germanium (111) surface strained by +1% with chlorine on two-thirds of its sites and nitrogen on the rest
functional: HSE
depth of the valence band maximum below the vacuum level: 6.02 eV
electron affinity energy: 5.56 eV

Be-doped GaP (10^17.2 cm⁻³) grown at 800 °C with an anion share of 0.35
functional: HSE (33% exact exchange) with charged-cell correction
acceptor ionization energy: 0.0392 eV

RuIn2 [Fm-3m, No. 225]
functional: GGA-PBE
volume per atom: 21.7 Å3/atom

Ba2Pd6Sb [C2/m, No. 12]
functional: r²SCAN
G-modulus: 23 GPa
Young modulus: 64 GPa

Zr2InGa5 [I4/mmm], interstitial H
functional: r²SCAN
single-atom hydrogen binding energy in the host: -0.76 eV
volume occupied by a single inserted H atom: 5.2 Å³
total magnetic moment of the cell with one extra H atom relative to the pristine cell: 0.00 μ_B

Be4AsTe2I [I-4, No. 82]
functional: r2SCAN+rVV10
enthalpy of formation: -0.36 eV atom⁻¹

RhTaO4 [I41md]
functional: r²SCAN
volume per atom: 11.2 Å3/atom

AuCu3-type LaPd3
functional: r²SCAN
calculated density: 10.25 g/cm^3
ΔE vs. competing phases: -60 meV atom⁻¹
cohesive energy: 4.88 eV atom⁻¹
DOS(EF): 0.23 per eV per atom